Simulation summary

[RPBE//rev-vdW-DF2] Al(acac)(CH3)2(ads) → Al(acac)(CH3)(ads) + CH3(ads) on Ni(111), acac: acetylacetonate (remark: DFT didn't follow the whole path): transition-state energy referenced to the vapor-phase reactant = 1.46 eV
[r2SCAN with a full core hole] amorphous indium gallium zinc oxide with an atomic ratio of In:Ga:Zn = 2:1:2, O atom (of a hydroxyl; neighbours Zn at 1.94 Å (which has 4 O), In at 2.06 Å (5 O); H at 0.987 Å; 0.99 Å from the defect) at interstitial H (charge +1; as a hydroxyl; nearest metals Zn at 2.5 Å, In at 2.7 Å, Zn at 2.7 Å, In at 2.8 Å and In at 3.5 Å), 1 eV broadening, energy scale calibrated to ZnO's measured peak (remark: such values missed their lab check; a learned potential made the glass; includes a lasting rearrangement of the glass): leading-edge position of the O K-edge XAS at σ_abs = 0.25 Mb = 533.25 eV, centroid energy of the O K-edge absorption spectrum between 528 and 548 eV = 539.41 eV, O K-edge absorption peak energy (single peak) = 539.0 eV
[r2SCAN] NbN [P-6m2], vacancy-mediated Pd diffusion, on N's site, paired with a vacancy of N (remark: not checked against measurements; an upper bound; activation energies built on it missed their lab check): E_m in the (001) plane = 3.27 eV, upper-bound activation energy for migration in three dimensions = 4.38 eV, E_saddle,max (solute hops) − E_min (solute–vacancy pair) = 0.87 eV
[r2SCAN] V diffusion along the Σ7 (21-30)[0001] symmetric tilt grain boundary in hcp Ru (remark: this method missed its lab check): diffusion activation energy along [0001], including any defect formation = 2.22 eV, diffusion activation energy along [4-510], including any defect formation = 3.52 eV
[HISS] O interstitial close to the Ge(001)/Al2O3 interface, 0.1 Å into the amorphous Al2O3 from interface 2, the lower (001) face of Ge against Al2O3, bonded to 1 Al + 2 Ge at charge 0, bonded to 2 Ge at charge -2 (remark: one site in one model; includes a wider rearrangement of the stack; its rebonding leaves an atom further out short of a bond; the defect moves or rebonds away from this site; not converged with the cell's size; the same calculation in HSE06 missed its lab check): spacing of the (q/q−1) and (q+1/q) charge transition levels, U_eff = ε(q/q−1) − ε(q+1/q), at q = -1 = -1.70 eV
[PBE0-D3(BJ)//ωB97X-D3(BJ)] gas-phase dissociative electron attachment e⁻ + AlCl2(iPr-amd) → AlCl2 + iPr-amd⁻, iPr-amd: N,N'-diisopropylacetamidinato (remark: not checked against measurements): 0 K thermochemical threshold energy = 3.52 eV
[HSE06] interstitial H in the near-interface region of the Al2O3/Al0.25Ga0.75N(0001) system, 2.1 Å into the amorphous Al2O3 from interface 2, the N face, (000-1), of Al0.25Ga0.75N against Al2O3, bonded to 1 O at charge +1, bonded to 2 Al at charge -1, Fermi level at the VBM of Al0.25Ga0.75N, against H2 molecules (remark: one site in one model; not checked against measurements): formation energy of the defect with charge q = +1 = -1.82 eV, formation energy of the defect with charge q = 0 = 2.56 eV
[HSE06 ΔSCF on r2SCAN geometries] HfZrO4 [Pc], Sr-vacancy pair (Sr(Hf)–V(O)), polar orthorhombic phase, Hf and Zr in alternate (001) planes, charge -2, on the O site with 2 Hf at 2.04 to 2.13 Å and 1 Zr at 2.17 Å, atom: O with 2 Zr at 2.08 to 2.22 Å, 1 Hf at 2.12 Å and 1 Sr at 2.52 Å, 2.5 Å from the defect (remark: such values missed their lab check): O 1s XPS chemical shift vs. the equivalent site in the defect-free crystal = -0.84 eV, O 1s core-level binding energy shift relative to the average over O sites in the perfect crystal = -0.59 eV